First-principles data

CuGeAsSe (space group R3m) by r2SCAN+rVV10 → heat of formation -0.2 eV/atom